First-principles data

monoclinic Rb2KInF6 (Cc, no. 9) | r2SCAN | mass per unit volume 3.50 g cm⁻³ | signed distance to the hull of all other phases (positive above) 32 meV/atom | cohesive energy (E_coh) 3.97 eV per atom
monoclinic Sr3Al2P4 (C2/c, no. 15) | r2SCAN+rVV10 | mass per unit volume 3.30 g cm⁻³ | signed distance to the hull of all other phases (positive above) -50 meV/atom | cohesive energy (E_coh) 4.25 eV per atom
hexagonal lead dioxide (P-62c, no. 190) | PBE | mass per unit volume 8.80 g cm⁻³ | signed distance to the hull of all other phases (positive above) 144 meV/atom | cohesive energy (E_coh) 3.71 eV per atom [experiment: PbO2 (P42/mnm): cohesive energy = 970.7 kJ/mol, or 3.354 eV per atom (298 K); PbO2 (β, P42/mnm): density = 9.375 g/cm³ (single crystal)]
orthorhombic CsTh2Te6 (Amm2, no. 38) | r2SCAN+rVV10 | mass per unit volume 6.59 g cm⁻³ | signed distance to the hull of all other phases (positive above) -55 meV/atom | cohesive energy (E_coh) 4.49 eV per atom | density of states at the Fermi energy 0.09 per eV per atom
orthorhombic Ti2OF5 (Imm2, no. 44) | r2SCAN+U | mass per unit volume 3.02 g cm⁻³
tetragonal GaGe2 (I41/amd, no. 141) | r2SCAN | mass per unit volume 5.15 g cm⁻³ | signed distance to the hull of all other phases (positive above) 81 meV/atom | cohesive energy (E_coh) 3.44 eV per atom | density of states at the Fermi energy 0.29 per eV per atom
monoclinic CoFeO2(OH)2 (Pm, no. 6) | r2SCAN+rVV10 | mass per unit volume 4.45 g cm⁻³ | signed distance to the hull of all other phases (positive above) 60 meV/atom | cohesive energy (E_coh) 4.57 eV per atom
Au2Sc3F15 (P-1) | r2SCAN | mass per unit volume 3.68 g cm⁻³ | signed distance to the hull of all other phases (positive above) 36 meV/atom | cohesive energy (E_coh) 4.58 eV per atom
monoclinic Tl4InAs3 (Pc, no. 7) | r2SCAN+rVV10 | mass per unit volume 8.32 g cm⁻³ | cohesive energy (E_coh) 2.66 eV per atom | density of states at the Fermi energy 0.04 per eV per atom
SrGe2 (I41/amd) | r2SCAN | mass per unit volume 5.07 g cm⁻³ | signed distance to the hull of all other phases (positive above) 39 meV/atom | cohesive energy (E_coh) 3.72 eV per atom | density of states at the Fermi energy 0.36 per eV per atom
tetragonal CaCoAsH (P4/nmm, no. 129) | r2SCAN | mass per unit volume 4.89 g cm⁻³ | signed distance to the hull of all other phases (positive above) 7 meV/atom | cohesive energy (E_coh) 3.68 eV per atom | density of states at the Fermi energy 0.29 per eV per atom
tetragonal HfSiS (P4/nmm, no. 129) | r2SCAN | mass per unit volume 7.94 g cm⁻³ | cohesive energy (E_coh) 5.92 eV per atom | density of states at the Fermi energy 0.116 per eV per atom
tetragonal Li2RuH8 (I-42m, no. 121) | r2SCAN+rVV10 | mass per unit volume 2.35 g cm⁻³ | cohesive energy (E_coh) 2.83 eV per atom
triclinic CuCoO3 (P1, no. 1) | r2SCAN+U | mass per unit volume 6.30 g cm⁻³
NaCu3CrS4 (P-43m) | r2SCAN | mass per unit volume 3.75 g cm⁻³ | signed distance to the hull of all other phases (positive above) 73 meV/atom | cohesive energy (E_coh) 3.76 eV per atom
triclinic VSb2O6(OH) (P-1, no. 2) | r2SCAN+U | mass per unit volume 5.54 g cm⁻³ | signed distance to the hull of all other phases (positive above) 51 meV/atom